Calculated properties

* trigonal Pd$_2$Al$_3$ (space group P$\bar{3}$m1, #164), cleavage fracture on (0001) planes, D513 structure, cut between atomic planes 1.50 Å apart, with Al outermost on both sides: r2SCAN meta-GGA unrelaxed separation energy at an opening displacement of 1.4 Å 2.357 J m-2, unrelaxed separation energy at an opening displacement of 1.9 Å 2.848 J m-2, unrelaxed separation energy at an opening displacement of 2.6 Å 3.144 J m-2, unrelaxed separation energy at an opening displacement of 3.6 Å 3.315 J m-2, rigid separation energy in the large-separation limit 3.325 J m-2
* amorphous ternary oxide containing indium and zinc in a mole ratio of 1 to 1, O atom (neighbours Zn at 2.05 Å (which has 5 O), In at 2.11 Å (4 O), In at 2.28 Å (6 O), In at 2.32 Å (4 O); 2.62 Å from the defect) at an O vacancy holding two H (charge 0; as two H on metals; the missing O was bonded to 4 In; nearest metals In at 2.1 Å, In at 2.2 Å, In at 2.2 Å, In at 2.3 Å and Zn at 3.5 Å): r2SCAN meta-GGA (remark: not checked against measurements; a learned potential made the glass; with the core hole its sign may differ) initial-state oxygen 1s core-electron binding energy minus its mean value in the film without defects 0.14 eV, O 1s binding energy shift without final-state effects, relative to the same atom in the absence of the defect 0.19 eV
* tetragonal Al$_3$Ti (space group I4/mmm, #139), point defect Cu$_{Al}$, Al 2b site, D0_22 structure: RPBE (remark: not checked against measurements) ΔE$_f$ relative to the most stable Cu site (Al-rich limit set by E$_f$ = 0 for a native defect) 1.30 eV, ΔE$_f$ relative to the most stable Cu site (Ti-rich limit set by E$_f$ = 0 for a native defect) 0.33 eV, defect formation energy relative to the lowest-energy Cu site, with chemical potentials halfway between their extremes 0.33 eV
* 4H-SiC, point defect Fe$_{C}$, polytype 4H, cubic-like (k) C position, uncharged defect, Fe displaced on relaxation to an interstitial-like position next to the vacated site, directional mean: r²SCAN + T-matrix and Boltzmann transport (remark: this method missed its lab check) defect concentration n$_d$ that lowers κ$_L$ by 10% at 300 K 1.8e+18 per cm³, defect concentration n$_d$ that lowers κ$_L$ by 50% at 300 K 3.6e+19 per cm³
* isolated system of one neutral selenium atom and one neutral indium atom, b = 0 trajectory on the lowest electronic state found, as a function of relative translational energy: scalar-relativistic ωB97M-V (remark: not checked against measurements) classical turning point at 1 eV 1.867 angstrom, classical turning point at 3 eV 1.789 angstrom, classical turning point at 10 eV 1.625 angstrom, classical turning point at 30 eV 1.406 angstrom, classical turning point at 100 eV 1.136 angstrom, classical turning point at 300 eV 0.903 angstrom
* Mo (110), bare, reaction GaMe3 → C3H8Ga* + H* (by C-H scission; GaMe3 = trimethylgallium), supercell area of 1.12 nm²: rev-vdW-DF2//r²SCAN+rVV10 (remark: not checked against measurements) ΔE$_{rxn}$ (separated reactants → adsorbed products) -2.07 eV
* amorphous ternary oxide containing indium and gallium in a mole ratio of 3 to 1, Ga atom (bonded to 4 O; 2.82 Å from the defect) at an O vacancy holding two H (charge 0; as two H on metals; the missing O was bonded to 1 In and 2 Ga; nearest metals Ga at 1.8 Å, In at 2.2 Å, Ga at 2.5 Å, Ga at 2.9 Å and Ga at 3.5 Å): LAK on r²SCAN geometries (remark: such values missed their lab check; a learned potential made the glass; the sign means little, as η is near 1) ⁷¹Ga quadrupolar coupling constant C_Q -10.0 MHz
* α-Al$_2$O$_3$, point defect V$_{O}$, charge -1, spin 1/2, about C1 symmetry, nucleus: Al with 5 O at 1.83 to 2.05 Å, 3.61 Å from the atom with the most spin: DD-PBE0 on HSE06 geometries (remark: this charge is never the stable one; the isotropic part lacks core polarization) ²⁷Al isotropic hyperfine coupling constant 530 MHz, axial part b of the aluminum-27 hyperfine interaction (A∥ = A$_{iso}$ + 2b) 22.7 MHz
* intermediate in the aqueous cleavage of the Si-C bond of SiF3-CH3 (a cluster model of a low-k organosilicate) by acid hydrolysis with H3O⁺, 2 further explicit waters, etchant at 1 mol/L, associative path; at this point: adduct: B3LYP-D4/C-PCM silicon–carbon separation along the bond to the leaving group 1.840 angstrom, length of the new Si-O bond 2.118 angstrom, bond angle between the newly attached and departing groups 85 °
* amorphous In-Ga-Zn oxide (In:Ga:Zn = 3:2:1), O atom (neighbours In at 2.13 Å (which has 5 O), Zn at 2.15 Å (4 O), In at 2.17 Å (5 O), In at 2.18 Å (5 O); 2.94 Å from the defect) at an O vacancy holding one H (charge -1; as H on metal; the missing O was bonded to 3 In and 1 Ga; nearest metals Ga at 2.0 Å, In at 2.3 Å, In at 2.3 Å, In at 2.8 Å and Zn at 3.5 Å): r²SCAN ΔSCF (remark: not checked against measurements; a learned potential made the glass; it may ionize in a larger cell; metals trap two of the electrons, and in HSE06 such forms are almost never as stable as charge +1; includes a lasting rearrangement of the glass; without the cell's charged background, about 0.2 eV higher per unit of positive charge) core-electron binding energy shift ΔCEBE of O 1s from the O mean in the defect-free film 0.15 eV
* glassy In$_2$O$_3$, O atom (bonded to 3 In; 3.94 Å from the defect) at interstitial H (charge -1; as H on metal; nearest metals In at 1.8 Å, In at 1.9 Å, In at 2.8 Å, In at 2.9 Å and In at 3.5 Å): r2SCAN meta-GGA (remark: not checked against measurements; a learned potential made the glass; usually not the lowest form at this charge; without the cell's charged background, about 0.2 eV higher per unit of positive charge; with the core hole its sign may differ) initial-state oxygen 1s core-electron binding energy minus its mean value in the film without defects -0.23 eV, O 1s binding energy shift without final-state effects, relative to the same atom in the absence of the defect 0.29 eV
* C substituting for one Ti atom 1.0 Å beneath the Si-terminated (021) surface of C49-TiSi$_2$, axes a < c < b, C relaxes off the site: rev-vdW-DF2 (remark: this method missed its lab check on pure metals; the real surface would probably be partly covered by its own adatoms; metastable, as a structure with a displaced host atom lies lower) substitution energy E$_{subst}$ with CH$_4$ gas minus 2 H$_2$ as the C source and solid Ti as the Ti sink 4.61 eV, segregation energy relative to the equivalent site 4.5 Å below the surface (negative if this site is favored) -0.90 eV
* the aqueous cleavage of the Si-O bond of Si(OH)F2-OH by HF with H3O⁺, 3 further explicit waters, etchant at 1 mol/L, its parts already together, associative path: r²SCAN-D4/SMD//B3LYP-D4 (remark: this method missed its lab check; the change with temperature is unreliable) common logarithm of the transition-state theory (TST) rate per bond per second with 1 molar pre-associated etchant at 80 °C 5.0
* SiMeCl3 adsorbed on bare Si(100), with buckled dimers (p(2×2)), molecular adsorption, coverage 0.85 nm⁻²: RPBE-D3//r²SCAN+rVV10 (remark: the same calculation in r2SCAN+rVV10 missed its lab check; at best metastable, as a reacted form is lower in r2SCAN+rVV10) E$_{ads}$ (negative for stable adsorption) -0.42 eV
* O at an interstitial site in a-InGaZnO$_4$, charge -2, as an oxide ion, with O bonded to Ga at 1.81 Å, Ga at 1.93 Å, In at 2.15 Å: r2SCAN meta-GGA (remark: a learned potential made the glass) highest defect-mode frequency in the harmonic, fixed-host approximation 690 cm-1, net charge on that O (Bader partitioning) -1.26 e
* Σ51 (551)[1-10] symmetric tilt grain boundary in fluorite NiSi2: r2SCAN meta-GGA d$_{min}$(Ni-Ni) 2.96 angstrom, smallest distance between an nickel atom and any silicon atom 2.23 angstrom, d$_{min}$(Si-Si) 2.34 angstrom
* gas-phase dissociative ionization e⁻ + IrCp(SMe2) → IrCp⁺ + Me2S + 2 e⁻: B2GP-PLYP-D3(BJ)//ωB97X-D3(BJ) (remark: not checked against measurements; a ground state's spin is unsure) 0 K thermochemical threshold energy 8.81 eV
* one Ca atom on free-standing graphene with a trivacancy: rev-vdW-DF2 on r²SCAN+rVV10 geometries (remark: the same calculation in r2SCAN+rVV10 missed its lab check) E$_{bind}$ at the most favourable binding site, free-atom reference, positive when bound 4.43 eV, relative energy of the permeation transition state (reference: isolated atom) -2.37 eV, ΔE at the most stable site, relative to an adatom on the defect-free sheet -3.51 eV, energy at the through-sheet saddle point with respect to an adatom on the defect-free sheet -1.45 eV
* wurtzite Al$_{0.67}$Sc$_{0.33}$N with 2.08% of the anions replaced by P, σ = 0, single SQS configuration, Al$_{32}$Sc$_{16}$PN$_{47}$: HSE06 hybrid DFT (remark: the same calculation in r2SCAN+rVV10 missed its lab check) ε$_∞$,⊥ 4.83, high-frequency dielectric constant parallel to the c axis 5.08
* MgSiO$_3$ with an amorphous structure, reaction Si-O + H2O → Si-OH + H-O of one molecule with one Si-O bond, at one 1.62 Å bond picked as typical, with the attacked Si bonded to 4 O, and the leaving O to 1 Si and 2 Mg at angles of 98° and 130° to the bond, at the transition state: r²SCAN+rVV10 (remark: a learned potential made the glass; other bonds change too; the attacked bond doesn't fully break) distance of the departing oxygen atom from the attacked silicon atom 1.74 angstrom, Si–O_mol distance at the attacked Si 1.92 angstrom, distance of the transferred hydrogen atom from the molecule's oxygen atom 1.61 angstrom, r(leaving O···transferred H) 0.99 angstrom
* reaction RuCp(CO)2* → RuCp(CO)* + CO* on Ru(10-11): rev-vdW-DF2 Ru-C bond length in the transition state (breaking bond) 2.58 angstrom, absolute value of the transition-state imaginary frequency, frozen slab 178 cm-1, net adsorbate charge at the transition state from Bader analysis -0.89 e, ZPE(TS) − ZPE(reactant state) -0.03 eV
* gaseous B(tBu)Cl2⁻, doublet, anion of: (tert-butyl)dichloroborane: ωB97X-D3(BJ) B–C distance (center to ligand) 1.622 angstrom, B–Cl distance (center to ligand) 1.874 angstrom, bond angle ∠(C–B–Cl) 114 °, chlorine–boron–chlorine angle 110 °
* 5-layer stack of WSe2 in AbA BcB CbC BaB AbA stacking, stacking listed bottom to top, anions in uppercase: HSE06 on r²SCAN+rVV10 geometries (remark: not checked against measurements) mean on-site electrostatic potential of layer 2 with respect to that of layer 1 (layers labeled from the bottom) -36.5 mV, mean on-site electrostatic potential of layer 3 with respect to that of layer 2 (layers labeled from the bottom) -0.8 mV, mean on-site electrostatic potential of layer 4 with respect to that of layer 3 (layers labeled from the bottom) -44.8 mV, mean on-site electrostatic potential of layer 5 with respect to that of layer 4 (layers labeled from the bottom) -8.2 mV
* cubic NiAl (space group Pm$\bar{3}$m, #221), free-standing (111) nanofilm (thickness 3.06 nm), 37 atomic layers thick, Al-terminated top and bottom, current in the [10$\bar{1}$] direction at 300 K, site-projected within atomic spheres: r2SCAN meta-GGA layer-resolved ballistic conductance fraction (layer 1 from the top, Al plane) 0.7 %, layer-resolved ballistic conductance fraction (layer 2 from the top, Ni plane) 3.8 %, layer-resolved ballistic conductance fraction (layer 3 from the top, Al plane) 0.5 %, layer-resolved ballistic conductance fraction (layer 4 from the top, Ni plane) 5.4 %, layer-resolved ballistic conductance fraction (layer 5 from the top, Al plane) 0.4 %, layer-resolved ballistic conductance fraction (layer 6 from the top, Ni plane) 5.6 %